With ωB97M-V/SMD//B3LYP-D4, we obtain for the fourth transition state in the aqueous cleavage of the Ge-N bond of GeF3-NHGe(OH)3 (a cluster model of the oxidised surface of a nitride of Ge) by HF (3 further explicit waters, etchant at 1 mol/L, associative path; at this point: Ge-F forms and H transfer) a Ge–N(leaving group) Wiberg bond index of 0.55, a charge of the central Ge in Knizia's intrinsic atomic orbital scheme of 1.84 e, an IAO atomic charge on the departing N atom of -0.87 e and a forming-bond Ge–F Wiberg index of 0.06.